{"compound": "CaPdN", "space_group": "P4/mmm", "method": "r²SCAN+rVV10, from the Fermi surface", "average Drude plasma frequency [eV]": 4.84}
{"compound": "La3ThPt3", "space_group": "R-3c", "method": "r²SCAN, from the Fermi surface", "average Drude plasma frequency [eV]": 2.15}
{"compound": "CaIn7N2", "space_group": "P-3m1", "method": "r²SCAN+rVV10, from the Fermi surface", "average Drude plasma frequency [eV]": 4.43}
{"compound": "BaPdP", "space_group": "P-6m2", "method": "r²SCAN, from the Fermi surface", "average Drude plasma frequency [eV]": 4.48}
{"compound": "SrSiH", "space_group": "Cmcm", "method": "r²SCAN, from the Fermi surface", "average Drude plasma frequency [eV]": 3.63}
{"compound": "Sc3Ir2Si3", "space_group": "Cmcm", "method": "r²SCAN, from the Fermi surface", "average Drude plasma frequency [eV]": 2.28}
{"compound": "Nb3Sb", "space_group": "Pm-3n", "method": "r²SCAN, from the Fermi surface", "average Drude plasma frequency [eV]": 2.35}
{"compound": "La2Ni12P5", "space_group": "P21/m", "method": "r²SCAN, from the Fermi surface", "average Drude plasma frequency [eV]": 1.85}
{"compound": "NbFe2B4", "space_group": "Immm", "method": "r²SCAN, from the Fermi surface", "average Drude plasma frequency [eV]": 3.13}
{"compound": "TiBeSi", "space_group": "P63/mmc", "method": "r²SCAN, from the Fermi surface", "average Drude plasma frequency [eV]": 3.33}
{"compound": "LiPd2Sb", "space_group": "Fm-3m", "method": "r²SCAN, from the Fermi surface", "average Drude plasma frequency [eV]": 6.96}
{"compound": "Zr5MoSb2", "space_group": "I4/mcm", "method": "PBEsol, from the Fermi surface", "average Drude plasma frequency [eV]": 2.64}
{"compound": "Cs3Zr4Se8", "space_group": "R3m", "method": "PBEsol, from the Fermi surface", "average Drude plasma frequency [eV]": 3.00}
{"compound": "Hf4In3C2Cl2", "space_group": "P-3m1", "method": "r²SCAN+rVV10, from the Fermi surface", "average Drude plasma frequency [eV]": 3.57}
{"compound": "YAuGe", "space_group": "P63mc", "method": "r²SCAN, from the Fermi surface", "average Drude plasma frequency [eV]": 1.20}
{"compound": "NbNi4", "space_group": "I4/m", "method": "PBE, from the Fermi surface", "average Drude plasma frequency [eV]": 2.82}
{"compound": "NdPt2B2C", "space_group": "I4/mmm", "method": "r²SCAN+rVV10, from the Fermi surface", "average Drude plasma frequency [eV]": 5.09}
{"compound": "ZrPdIn", "space_group": "P-62m", "method": "r²SCAN+rVV10, from the Fermi surface", "average Drude plasma frequency [eV]": 2.33}
{"compound": "α″-Fe8N", "method": "r²SCAN, from the Fermi surface", "average Drude plasma frequency [eV]": 2.89}
{"compound": "LiAu2Ga", "space_group": "Fm-3m", "method": "r²SCAN, from the Fermi surface", "average Drude plasma frequency [eV]": 8.42}
{"compound": "Zr6RuBi2", "space_group": "P-62m", "method": "r²SCAN, from the Fermi surface", "average Drude plasma frequency [eV]": 2.93}
{"compound": "V4Ga3Al9", "space_group": "Pmm2", "method": "r²SCAN, from the Fermi surface", "average Drude plasma frequency [eV]": 1.14}
{"compound": "L12 TaCo3", "space_group": "Pm-3m", "method": "r²SCAN, from the Fermi surface", "average Drude plasma frequency [eV]": 4.10}
{"compound": "Ti6C3O4", "space_group": "C2/m", "method": "r²SCAN+rVV10, from the Fermi surface", "average Drude plasma frequency [eV]": 4.36}